DFT results

Formula  Space group  System  Method  Remark  Result
polar orthorhombic (Pca21) Hf$_{0.5}$Zr$_{0.5}$O$_2$ with Ti on 6.25% of the cation sites  -  (001) film under -2% biaxial strain, one quasirandom Hf$_{15}$Zr$_{15}$Ti$_2$O$_{64}$ supercell, lowest of the unconstrained polarization-reversal paths found, 32 f.u. reversed  DFT (r2SCAN)  not checked against measurements; the path passes a structure below both polar states  switching barrier 30.5 meV per formula unit
Si–O bond cleavage in the silicon cluster model Si(SiH$_3$)$_3$-OH by HF in aqueous solution  -  extra explicit waters: 3, etchant: 1 M, mechanism: associative  ωB97M-V/C-PCM//B3LYP-D4  this method missed its lab check  Gibbs energy barrier at 25 °C (largest rise from the reactants or any minimum reached first) 79.8 kJ/mol; log10 of the Eyring rate per bond in s⁻¹ (25 °C, 1 mol/L of etchant) -1.2
a-InGaZnO$_4$ at a low density of 4.75 g/cm³  -  Zn atom (bonded to 3 O; 3.79 Å from the defect) at an O vacancy holding one H (charge -1; as H on metal; the missing O was bonded to 1 In, 1 Ga and 1 Zn; nearest metals In at 1.7 Å, Zn at 1.8 Å, Ga at 2.3 Å, In at 3.7 Å and In at 4.2 Å)  HSE06 on r2SCAN geometries  such values missed their lab check; a learned potential made the glass; metals trap two of the electrons, and in HSE06 such forms are almost never as stable as charge +1  quadrupole coupling C_Q of ⁶⁷Zn -54.9 MHz
gaseous YCl3(NHMe2)  -  name: trichloro(dimethylamine)yttrium  PBE0-D3(BJ)//ωB97X-D3(BJ)  not checked against measurements  vertical ionization energy 10.27 eV; adiabatic ionization energy (the cation is in loosely held pieces) 9.08 eV; adiabatic electron affinity 0.47 eV; anion vertical detachment energy 1.31 eV
Ru (ruthenium metal)  P6$_3$/mmc  tin as a solute on the (0001) face, non-reconstructed (01$\bar{1}$9) vicinal with terraces of mean width 10.5 Å bounded alternately by A and B steps, Sn dopant on a top-layer Ru site where the lower terrace meets the close-packed A step (square-faceted riser), line density 1 per 8.1 Å of step  DFT-PBEsol  converged only to about 0.04 eV  change in the work function from the clean surface's -0.06 eV
BH2F adsorbed on Mo(110)  -  -  r2SCAN+rVV10//rev-vdW-DF2  the same calculation in rev-vdW-DF2 missed its lab check  adsorption energy (negative if bound) -2.30 eV; formation energy (against BH3(g), HF(g) and H2(g)) -3.72 eV
Si (silicon)  -  Y in an interstitial position, spin state with total moment 2 μB for defect charge +1 and 3 μB for defect charge 0  HISS  the spin is unsure; such barriers missed their lab check, and real ones can be far lower  Marcus capture barrier (electron capture at charge +1) 0.12 eV
polar orthorhombic hafnium dioxide  Pca2$_1$  Nb incorporated on the Hf sublattice  hybrid DFT (HSE06)  -  distance from the Nb atom to its nearest neighbour, O (charge -4) 2.12 Å; displacement of the Nb atom from the lattice site (charge -4) 0.60 Å; distance from the Nb atom to its nearest neighbour, O (charge -5) 2.10 Å; displacement of the Nb atom from the lattice site (charge -5) 0.64 Å